Calculated properties

## La7C54 in P-31m, no. 162
r2SCAN+rVV10 results
bulk modulus: 155 GPa

## Co2As2TeSe in P21, no. 4
r2SCAN+rVV10 results
bulk modulus: 126 GPa